Crystal, System, Functional, Remark, Result
amorphous Ga2O3, "Ga atom (with a share of the trapped electrons; neighbours O at 1.91, 2.03, 2.05 and 2.11 Å; nearest metal Ga at 2.41 Å; 4.09 Å from the defect) at interstitial H (charge -1; as a hydroxyl; nearest metals Ga at 2.5 Å, Ga at 2.6 Å, Ga at 2.6 Å, Ga at 2.7 Å and Ga at 3.0 Å)", HSE06 on r2SCAN geometries, "such values missed their lab check; a learned potential made the glass; metals trap two of the electrons, and in HSE06 such forms are almost never as stable as charge +1", nuclear quadrupole coupling constant C_Q of ⁷¹Ga -24.5 MHz; quadrupolar asymmetry parameter η_Q 0.23
amorphous gallium zinc oxide with an atomic Ga:Zn ratio of 5:1, "Ga atom (bonded to 5 O; 3.12 Å from the defect) at an O vacancy (charge 0; the missing O was bonded to 3 Ga; nearest metals Ga at 1.5 Å, Ga at 1.9 Å, Ga at 2.5 Å, Ga at 3.1 Å and Ga at 3.5 Å)", r²SCAN, such values missed their lab check; a learned potential made the glass, nuclear quadrupole coupling constant C_Q of ⁷¹Ga -21.3 MHz; quadrupolar asymmetry parameter η_Q 0.49
non-crystalline InGaZnO4, "Ga atom (bonded to 4 O at 1.81 to 1.88 Å), defect-free, quenched sample 7", r²SCAN, such values missed their lab check; a learned potential made the glass, nuclear quadrupole coupling constant C_Q of ⁷¹Ga 8.9 MHz; quadrupolar asymmetry parameter η_Q 0.73
amorphous In-Ga-Zn oxide (In:Ga:Zn = 3:1:2), "Ga atom (bonded to 4 O; 3.25 Å from the defect) (the higher in coupling of 2 such) at interstitial H (charge -1; as a hydroxyl; nearest metals Zn at 2.2 Å, In at 2.5 Å, In at 2.7 Å, Ga at 3.3 Å and Ga at 3.3 Å)", HSE06 on r2SCAN geometries, "such values missed their lab check; a learned potential made the glass; the structure isn't a minimum in HSE06; it may ionize in a larger cell; metals trap two of the electrons, and in HSE06 such forms are almost never as stable as charge +1; includes a lasting rearrangement of the glass; the sign means little, as η is near 1", nuclear quadrupole coupling constant C_Q of ⁷¹Ga -16.4 MHz
amorphous oxide with a metal composition of In:Ga:Zn = 4:2:3, "Ga atom (neighbours O at 1.87, 1.89, 1.93 and 1.94 Å; H at 1.81 Å; nearest metal In at 3.02 Å; 1.81 Å from the defect) at interstitial H (charge -1; as H on metal; nearest metals Ga at 1.8 Å, In at 1.8 Å, Zn at 2.5 Å, In at 2.8 Å and Ga at 2.8 Å)", LAK on r2SCAN geometries, such values missed their lab check; a learned potential made the glass; usually not the lowest form at this charge, nuclear quadrupole coupling constant C_Q of ⁷¹Ga -12.1 MHz; quadrupolar asymmetry parameter η_Q 0.39
amorphous oxide with a metal composition of In:Ga:Zn = 1:3:2, "Ga atom (bonded to 4 O; 3.65 Å from the defect) at interstitial H (charge -1; as a hydroxyl; nearest metals Ga at 2.4 Å, In at 2.7 Å, In at 2.8 Å, Ga at 3.1 Å and Zn at 3.4 Å)", r²SCAN, "such values missed their lab check; a learned potential made the glass; metals trap two of the electrons, and in HSE06 such forms are almost never as stable as charge +1", nuclear quadrupole coupling constant C_Q of ⁷¹Ga 14.5 MHz; quadrupolar asymmetry parameter η_Q 0.09
amorphous Ga-Zn oxide (Ga:Zn = 1:2), "Ga atom (bonded to 4 O; 3.98 Å from the defect) at an O vacancy holding one H (charge -1; as H on metal; the missing O was bonded to 2 Ga and 1 Zn; nearest metals Ga at 1.6 Å, Ga at 1.7 Å, Zn at 2.1 Å, Zn at 2.6 Å and Zn at 3.5 Å)", LAK on r2SCAN geometries, "such values missed their lab check; a learned potential made the glass; metals trap two of the electrons, and in HSE06 such forms are almost never as stable as charge +1", nuclear quadrupole coupling constant C_Q of ⁷¹Ga -20.1 MHz
amorphous oxide with a metal composition of In:Ga:Zn = 2:1:1, "Ga atom (with a share of the trapped electrons; neighbours O at 1.88, 1.89 and 1.99 Å; nearest metal In at 2.80 Å; 1.66 Å from the defect) at an O vacancy (charge 0; the missing O was bonded to 2 In, 1 Ga and 1 Zn; nearest metals Ga at 1.7 Å, In at 2.0 Å, In at 2.2 Å, Zn at 2.2 Å and Zn at 3.1 Å)", r²SCAN, such values missed their lab check; a learned potential made the glass; it may ionize in a larger cell, nuclear quadrupole coupling constant C_Q of ⁷¹Ga 14.9 MHz; quadrupolar asymmetry parameter η_Q 0.28
amorphous gallium zinc oxide with an atomic Ga:Zn ratio of 2:1, "Ga atom (bonded to 5 O at 1.86 to 2.01 Å), defect-free, quenched sample 1", HSE06 on r2SCAN geometries, "such values missed their lab check; a learned potential made the glass; the sign means little, as η is near 1", nuclear quadrupole coupling constant C_Q of ⁷¹Ga -14.4 MHz
amorphous In-Ga oxide (In:Ga = 1:1), "Ga atom (bonded to 4 O at 1.85 to 1.94 Å), defect-free, quenched sample 1", HSE06 on r2SCAN geometries, "such values missed their lab check; a learned potential made the glass; the sign means little, as η is near 1", nuclear quadrupole coupling constant C_Q of ⁷¹Ga 11.6 MHz
amorphous oxide with a metal composition of In:Ga:Zn = 2:2:1, "Ga atom (bonded to 4 O at 1.80 to 1.90 Å), defect-free, quenched sample 3", HSE06 on r2SCAN geometries, such values missed their lab check; a learned potential made the glass, nuclear quadrupole coupling constant C_Q of ⁷¹Ga -22.2 MHz
amorphous oxide with a metal composition of In:Ga:Zn = 1:1:4, "Ga atom (neighbours O at 1.81, 1.87 and 1.89 Å; H at 1.53 Å; nearest metal Ga at 3.04 Å; 1.53 Å from the defect) at interstitial H (charge -1; as H on metal; nearest metals Ga at 1.5 Å, In at 2.3 Å, Zn at 2.5 Å, Zn at 2.5 Å and Zn at 3.1 Å)", r²SCAN, such values missed their lab check; a learned potential made the glass; usually not the lowest form at this charge; includes a lasting rearrangement of the glass, nuclear quadrupole coupling constant C_Q of ⁷¹Ga -20.5 MHz; quadrupolar asymmetry parameter η_Q 0.24
amorphous oxide with a metal composition of In:Ga:Zn = 10:1:1, "Ga atom (bonded to 5 O; 3.34 Å from the defect) at interstitial H (charge -1; as H on metal; nearest metals In at 1.8 Å, In at 1.9 Å, Ga at 3.1 Å, Ga at 3.3 Å and In at 3.3 Å)", r²SCAN, such values missed their lab check; a learned potential made the glass; usually not the lowest form at this charge; includes a lasting rearrangement of the glass, nuclear quadrupole coupling constant C_Q of ⁷¹Ga 21.2 MHz; quadrupolar asymmetry parameter η_Q 0.87
amorphous oxide with a metal composition of In:Ga:Zn = 1:2:1, "Ga atom (bonded to 4 O at 1.83 to 1.89 Å) (the higher in coupling of 2 such), defect-free, quenched sample 2", r²SCAN, such values missed their lab check; a learned potential made the glass, nuclear quadrupole coupling constant C_Q of ⁷¹Ga 19.2 MHz; quadrupolar asymmetry parameter η_Q 0.71
amorphous oxide with a metal composition of In:Ga:Zn = 2:1:2, "Ga atom (bonded to 4 O at 1.81 to 1.89 Å), defect-free, quenched sample 1", r2SCAN with semicore states, such values missed their lab check; a learned potential made the glass, nuclear quadrupole coupling constant C_Q of ⁷¹Ga 13.5 MHz
amorphous oxide with a metal composition of In:Ga:Zn = 1:3:6, "Ga atom (bonded to 4 O; 2.83 Å from the defect) at interstitial H (charge -1; as a hydroxyl; nearest metals Zn at 2.5 Å, Zn at 2.6 Å, Zn at 2.7 Å, Ga at 2.8 Å and Ga at 2.8 Å)", r²SCAN, "such values missed their lab check; a learned potential made the glass; metals trap two of the electrons, and in HSE06 such forms are almost never as stable as charge +1", nuclear quadrupole coupling constant C_Q of ⁷¹Ga 11.3 MHz; quadrupolar asymmetry parameter η_Q 0.68